Calculated properties

GGA-PBEsol predicts that Ga5Al3P4As4 (R3m) (biaxial ε∥ = +2%, (10-10) plane) has an electron effective mass m* of 0.08 m₀.
GGA-PBEsol predicts that LaYAl2O6 (P4/mmm) has an electron effective mass m* of 0.49 m₀.
r²SCAN predicts that ZnSiN2 (R-3m) has an electron effective mass m* of 0.42 m₀.
GGA-PBEsol gives β-Si3N4 (biaxial ε∥ = +0.75%, (0001) plane) (remark: doubtful) an electron effective mass m* of 0.50 m₀. As measured, Si3N4 (amorphous) has an electron mass of 0.5 m_e (film, approximate value).
rev-vdW-DF2 predicts that SiMoN2Cl4 (Amm2) has an electron effective mass m* of 1.22 m₀.
LDA predicts that Ba2HfZrO6 (P4/mmm) (at 6 GPa) has an electron effective mass m* of 0.46 m₀.
GGA-PBEsol predicts that Na4MoWO8 (F-43m) (+2.4% [110] uniaxial strain, lateral dimensions fixed) (remark: doubtful) has an electron effective mass m* of 7.23 m₀.
GGA-PBEsol gives CdMg3S3Te (P3m1) (biaxial ε∥ = +1%, (0001) plane) an electron effective mass m* of 0.20 m₀.
GGA-PBEsol predicts that alumotantite (AlTaO4) (biaxial ε∥ = -1%, (001) plane) (remark: doubtful) has an electron effective mass m* of 1.10 m₀.
GGA-PBEsol predicts that In2Ga2P3As (Pmm2) (ε_[100] = -1%, uniaxial) has an electron effective mass m* of 0.06 m₀.
r2SCAN+D3(BJ) predicts that ordered WS1.2Se0.8 (Cm) (remark: doubtful) has an electron effective mass m* of 0.56 m₀.
GFN1-xTB (tight binding) predicts that SnSi5C6 (Cm) (+1.5% [001] uniaxial strain, lateral dimensions fixed) has an electron effective mass m* of 0.73 m₀.
GGA-PBE gives MgSe (P63mc) an electron effective mass m* of 0.19 m₀.
r2SCAN+D4 gives In6Se5S (Cm) an electron effective mass m* of 0.13 m₀.
PBEsol+D3(BJ) predicts that ClF3 (Cmc21) has an electron effective mass m* of 2.92 m₀.
GGA-PBEsol predicts that 8H-ZnS (P63mc) has an electron effective mass m* of 0.17 m₀. Measurements on ZnS (hexagonal (C6v)) find an electron mass of 0.28 m_e (single crystal).